Computed values

- tetragonal (P42/nmc) HfO2 with Er on 12.5% of the cation sites and compensating vacancies on 3.12% of the O sites, stress-free, one quasi-random Hf28Er4O62 cell: r2SCAN+rVV10 (remark: the tetragonal cell is distorted, and is tetragonal only on average) ECN(Er) 7.7, d_mean(Er), bond length 2.323 Å, ECN(Hf) 6.7, d_mean(Hf), bond length 2.135 Å, ECN(O) 3.5, d_mean(O), bond length 2.153 Å
- P21/c ZrO2 with 18.8% of the cations replaced by Er, charge-balanced by O vacancies at 4.69% site concentration, stress-free, one quasi-random Zr26Er6O61 cell: r2SCAN+rVV10 ECN(Er) 6.6, d_mean(Er), bond length 2.269 Å, ECN(Zr) 6.4, d_mean(Zr), bond length 2.131 Å, ECN(O) 3.4, d_mean(O), bond length 2.150 Å